Simulation summary

Task: estimate the r2SCAN result for monoclinic BaNbMo2Te3 (space group P21/m, monoclinic).
Answer: theoretical density 7.02 g/cm³, energy relative to the most stable decomposition products -14 meV/atom, E_coh per atom 4.66 eV per atom and density of states at the Fermi level 0.16 per eV per atom

Q: What does r2SCAN give for monoclinic Dy2Zr2N3 (space group C2/m, monoclinic)?
A: The theoretical density is 8.45 g/cm³, the energy relative to the most stable decomposition products is 40 meV/atom and the density of states at the Fermi level is 0.33 per eV per atom.

Q: What does r2SCAN+rVV10 give for cubic Li4GaF7 (space group F-43m, cubic)?
A: The theoretical density is 2.80 g/cm³, the energy relative to the most stable decomposition products is 51 meV/atom and the E_coh per atom is 4.40 eV per atom.

Task: estimate the r2SCAN result for LiNbO3-type magnesium metastannate.
Answer: theoretical density 5.70 g/cm³, energy relative to the most stable decomposition products 6 meV/atom and E_coh per atom 5.01 eV per atom

Task: estimate the r2SCANh result for monoclinic Ca2RuGe2 (space group C2/m, monoclinic).
Answer: theoretical density 5.02 g/cm³ and energy relative to the most stable decomposition products 51 meV/atom

Q: What does r2SCAN+U give for hexagonal KV3Si2O9 (space group P63/mmc, hexagonal)?
A: The theoretical density is 3.43 g/cm³ and the energy relative to the most stable decomposition products is -17 meV/atom.

Q: What does r2SCAN+rVV10 give for CsW2O6 (space group Fd-3m) (no spin)?
A: The theoretical density is 7.26 g/cm³, the E_coh per atom is 6.22 eV per atom and the density of states at the Fermi level is 1.204 per eV per atom.

Q: What does r2SCAN+U give for V6O11 (space group P-1)?
A: The theoretical density is 4.65 g/cm³ and the energy relative to the most stable decomposition products is 0 meV/atom.

Q: What does r2SCAN+U give for hexagonal Cs3Fe2F9 (space group P63/mmc, hexagonal)?
A: The theoretical density is 4.40 g/cm³ and the energy relative to the most stable decomposition products is 0 meV/atom.

Q: What does r2SCAN give for Co2B (space group I4/mcm)?
A: The theoretical density is 8.29 g/cm³, the energy relative to the most stable decomposition products is 9 meV/atom, the E_coh per atom is 5.40 eV per atom and the density of states at the Fermi level is 0.41 per eV per atom.
When it is measured, the density is 8100 kg/m³.

Task: estimate the r2SCAN result for tetragonal CaPt3As (space group P4/nmm, tetragonal).
Answer: theoretical density 12.57 g/cm³, E_coh per atom 5.20 eV per atom and density of states at the Fermi level 0.56 per eV per atom

Task: estimate the r2SCAN+rVV10 result for orthorhombic LiSrIn4 (space group Cmcm, orthorhombic).
Answer: theoretical density 6.13 g/cm³, energy relative to the most stable decomposition products 54 meV/atom, E_coh per atom 2.76 eV per atom and density of states at the Fermi level 0.31 per eV per atom

Q: What does r2SCAN give for trigonal NiPd2F9 (space group P321, trigonal)?
A: The theoretical density is 4.76 g/cm³, the energy relative to the most stable decomposition products is 81 meV/atom, the E_coh per atom is 3.34 eV per atom and the density of states at the Fermi level is 0.24 per eV per atom.

Task: estimate the r2SCAN result for NbMn2Ni9 (space group P4/mmm).
Answer: theoretical density 8.79 g/cm³, energy relative to the most stable decomposition products 36 meV/atom, E_coh per atom 4.76 eV per atom and density of states at the Fermi level 0.60 per eV per atom

Q: What does r2SCAN give for HfP2 (space group Pnma)?
A: The theoretical density is 8.11 g/cm³, the energy relative to the most stable decomposition products is 6 meV/atom, the E_coh per atom is 5.39 eV per atom and the density of states at the Fermi level is 0.11 per eV per atom.
Experimentally, HfP2 (Pnma) has a density of 8.165 g/cm³ (X-ray).

Q: What does PBEsol give for tetragonal Ni2Be (space group I4/mmm, tetragonal)?
A: The theoretical density is 7.62 g/cm³, the energy relative to the most stable decomposition products is 4 meV/atom and the density of states at the Fermi level is 0.60 per eV per atom.

Task: estimate the r2SCAN result for orthorhombic Zr3TaN2 (space group Cmcm, orthorhombic).
Answer: theoretical density 8.70 g/cm³, energy relative to the most stable decomposition products 83 meV/atom, E_coh per atom 7.03 eV per atom and density of states at the Fermi level 0.37 per eV per atom

Q: What does r2SCAN+U give for Ca16Cr15AsO48 (space group P-1)?
A: The theoretical density is 4.48 g/cm³ and the energy relative to the most stable decomposition products is 51 meV/atom.

Task: estimate the r2SCAN+rVV10 result for FeNbS3 (space group P21/m).
Answer: theoretical density 4.19 g/cm³, energy relative to the most stable decomposition products 90 meV/atom and E_coh per atom 5.10 eV per atom

Q: What does PBEsol give for hexagonal Zr2IrAl3 (space group P63/mmc, hexagonal)?
A: The theoretical density is 7.55 g/cm³, the energy relative to the most stable decomposition products is 15 meV/atom and the density of states at the Fermi level is 1.05 per eV per atom.

Q: What does r2SCAN give for trigonal Mn2Fe3Al4 (space group P-3m1, trigonal) (nonmagnetic calculation)?
A: The theoretical density is 6.14 g/cm³, the E_coh per atom is 3.74 eV per atom and the density of states at the Fermi level is 1.334 per eV per atom.

Q: What does r2SCAN+rVV10 give for cubic Nb6InBi (space group Pm-3, cubic)?
A: The theoretical density is 9.73 g/cm³, the energy relative to the most stable decomposition products is 21 meV/atom, the E_coh per atom is 5.79 eV per atom and the density of states at the Fermi level is 1.36 per eV per atom.

Q: What does r2SCAN give for triclinic TaZn7Ge8As12P4 (space group P1, triclinic)?
A: The theoretical density is 5.25 g/cm³, the energy relative to the most stable decomposition products is 112 meV/atom, the E_coh per atom is 3.21 eV per atom and the density of states at the Fermi level is 0.10 per eV per atom.

Q: What does r2SCAN give for hexagonal Y6RhBi2 (space group P-62m, hexagonal) (nonmagnetic calculation)?
A: The theoretical density is 6.88 g/cm³, the E_coh per atom is 4.58 eV per atom and the density of states at the Fermi level is 1.268 per eV per atom.

Task: estimate the PBEsol result for orthorhombic V5B6 (space group Cmmm, orthorhombic).
Answer: theoretical density 5.66 g/cm³, energy relative to the most stable decomposition products 5 meV/atom and density of states at the Fermi level 0.36 per eV per atom

Q: What does r2SCAN give for orthorhombic Ba3AuIn (space group Fmmm, orthorhombic)?
A: The theoretical density is 6.28 g/cm³, the energy relative to the most stable decomposition products is 7 meV/atom, the E_coh per atom is 2.96 eV per atom and the density of states at the Fermi level is 0.72 per eV per atom.

Q: What does r2SCAN+rVV10 give for monoclinic Y6GaSe3S2 (space group C2/m, monoclinic)?
A: The theoretical density is 5.40 g/cm³, the energy relative to the most stable decomposition products is 1 meV/atom, the E_coh per atom is 5.58 eV per atom and the density of states at the Fermi level is 0.35 per eV per atom.

Task: estimate the r2SCAN result for rhombohedral Ta4Tc (space group R-3m, rhombohedral).
Answer: theoretical density 15.96 g/cm³, energy relative to the most stable decomposition products 45 meV/atom, E_coh per atom 7.84 eV per atom and density of states at the Fermi level 0.86 per eV per atom

Task: estimate the r2SCAN result for orthorhombic Sr3Cd2Sn3 (space group Cmcm, orthorhombic).
Answer: theoretical density 5.70 g/cm³, energy relative to the most stable decomposition products 27 meV/atom, E_coh per atom 2.79 eV per atom and density of states at the Fermi level 0.08 per eV per atom

Q: What does r2SCAN give for rhombohedral ordered YSe0.75S0.25 (space group R-3m, rhombohedral)?
A: The theoretical density is 5.57 g/cm³, the energy relative to the most stable decomposition products is 7 meV/atom, the E_coh per atom is 5.45 eV per atom and the density of states at the Fermi level is 0.38 per eV per atom.

Q: What does r2SCAN give for cubic UCo2 (space group Fd-3m, cubic)?
A: The theoretical density is 14.50 g/cm³, the energy relative to the most stable decomposition products is 10 meV/atom, the E_coh per atom is 5.06 eV per atom and the density of states at the Fermi level is 0.85 per eV per atom.
Experiment gives UCo2 (Fd-3m) a density of 13.83 g/cm³ (C15).

Q: What does r2SCAN+U give for grattarolaite (Fe3O3(PO4)) (space group R3m, rhombohedral)?
A: The theoretical density is 4.03 g/cm³ and the energy relative to the most stable decomposition products is 6 meV/atom.
In the lab, it shows a density of 4.06 g/cm³ (single crystal, 298 K, X-ray diffraction).